Calculated properties

Rb2CuAgZn2Se4 [C2/m, monoclinic]; DFT (r2SCAN) (remark: doubtful: the cell and its end members may not have kept one structure); mixing energy relative to RbAgZnSe2 and RbCuZnSe2 in the Cmme structure -1.068 meV atom⁻¹